Co2TiSnO6 (R3) by revTPSS => largest single-site spin moment (m_max) 2.600 μB